DFT results

LDA gives rubidium hydroxide (RbOH) (P21/m) a volume of 15.2 Å³ per atom.
MACE-MPA-0 (machine-learned potential) predicts that MoWCrN3 (P3m1) has a lowest zone-center optical phonon frequency (negative if imaginary) of 118.2 cm⁻¹.
MS2 predicts that GaAlPSb (P3m1) has a volume of 24.7 Å³ per atom.
rev-vdW-DF2 gives In2TeSe (R3m) a lowest zone-center optical phonon frequency (negative if imaginary) of 38.68 cm⁻¹.
PW91 gives Au3Ag3Ga2 (P-6m2) (constrained to the Au3Ag3Sn2 lattice) an electronic DOS in a window of about ±0.2 eV centered on the Fermi energy of 0.411 states/eV per atom.
PBEsol+D3(BJ) predicts that an isolated sheet of BiSbTe3 has a computed minimum direct energy gap of 1.045 eV.
PBEsol gives K5AgS3 (P-62m) an electron effective mass m* of 0.31 m_0.
PBEsol predicts that Ti4Sn2CN (P-3m1) has a unit-cell edge length a of 3.132 Å, a cell length c of 13.48 Å, a theoretical density of 6.592 g/cm³ and a nearest-neighbor distance averaged over all atoms of 2.309 Å.
PBE gives TiPdSi2 (Pmn21) (+1% uniaxial strain along [001], other dimensions held) an electronic DOS in a window of about ±0.2 eV centered on the Fermi energy of 0.416 states/eV per atom.
r²SCAN predicts that BaSrTiSnO6 (I-4) (remark: doubtful) has a hole effective mass mh* harmonically averaged over directions of 1.186 m_0.
PBEsol gives Cu3PTe4 (I-42m) ((100)-plane biaxial strain: -2%) an electronic DOS in a window of about ±0.2 eV centered on the Fermi energy of 0.204 states/eV per atom, a ΔE vs. the undeformed cell of 4.471 meV per atom and an average of the two in-plane principal stresses (tension taken as positive) of -1.431 GPa.
SevenNet-l3i5 (machine-learned potential) gives Bi2MnFeO6 (R3) (remark: without LO-TO splitting) a highest optical phonon frequency at Γ of 479 cm⁻¹.
PBE+D3(BJ) gives Hf2ZrS6 (P-3m1) (applied [11-20]–[1-100] shear of +1.5%) (remark: doubtful) an electron effective mass m* of 0.57 m_0.
PET-OMat-S (machine-learned potential) gives W3MoGeSi7 (Imm2) (-1.2% biaxial strain in the (001) plane) a ΔE vs. the undeformed cell of 5.487 meV per atom and an average of the two in-plane principal stresses (tension taken as positive) of -5.459 GPa.
PBEsol gives CaMgAsI (Pmm2) (+0.5% biaxial strain in the (001) plane) a longest I–X distance (X = first-shell neighbor) of 3.135 Å and an out-of-plane strain normal to (001) of -0.718 %.
PBEsol gives Ba3Al2Sn2 (Immm) an electronic DOS in a window of about ±0.2 eV centered on the Fermi energy of 0.390 states/eV per atom.
PBE gives La3Si2N3O4 (I-4m2) an electron effective mass m* of 0.53 m_0.
PBE+D3(BJ) predicts that AlBP2 (P-6m2) (remark: doubtful: the cell's symmetry or starting geometry may have kept it from a lower structure) has an electronic DOS in a window of about ±0.4 eV centered on the Fermi energy of 0.312 states/eV per atom.
PBE predicts that Ho3Fe2Si3 (Cmcm) has a unit-cell edge length a of 4.071 Å, a unit-cell parameter b of 10.47 Å and a cell length c of 13.54 Å.
PBE0 predicts that GeSiN2O (Cm) ((001)-plane biaxial strain: -1.2%) has a computed band gap of 6.25 eV.
PBE predicts that LaAu3GaAl (P2/m) has a volume of 20.4 Å³ per atom.
PBE+D3 predicts that Ag3Cd3Sn2 (Pmm2) has an electronic DOS in a window of about ±0.2 eV centered on the Fermi energy of 0.311 states/eV per atom.
AM05 gives YSc2Ga2N5 (Imm2) a hole effective mass mh* harmonically averaged over directions of 0.426 m_0.
HSE06@PBE gives MgAlGaO4 (Imma) a computed band gap of 5.69 eV.